DFT results

According to r2SCAN molecular dynamics, the recoil ejection of SiH2 from the surface of Si(100)(2×1) with H–Si–Si–H dimers after taking up 1.7 × 10¹⁴ HCl/cm² (recoil group: whole SiH2, direction: outward normal, Si-Si bonds to surface: 2, depth of group's Si below highest atom: 1.82 Å, cell: 1.18 nm², temperature: 0 K) (remark: not checked against measurements) has an estimated outward translational kinetic energy of emitted SiH2 far from the surface, given a recoil of 6.457 eV of 0.00 eV and an estimated outward translational kinetic energy of emitted SiH2 far from the surface, given a recoil of 7.474 eV of 1.47 eV.